We ran AM05 on LiSrTiH6 in F-43m (-3% uniaxial strain along [111], other dimensions held) and found that its max. atomic spin moment ms is 0.777 μ_B.
When diaboleite (H4Pb2CuO4Cl2) (+1% biaxial strain in the (001) plane) is calculated with GGA-PBEsol, the max. atomic spin moment ms is 0.605 μ_B, the ΔE vs. the undeformed cell is 0.688 meV atom⁻¹ and the mean biaxial stress (tension positive) is 0.948 GPa.